{"compound": "TiCl4 adsorbed on Al-terminated γ-TiAl(110) precovered with 17.5 Al per nm²", "system": "1.37 nm² cell", "method": "rev-vdW-DF2", "d(Ti_ads–Al_surf), shortest [Å]": 2.63, "d(Cl_ads–Al_surf), shortest [Å]": 2.36, "d_max(Ti-Cl) within the adsorbate [Å]": 2.50}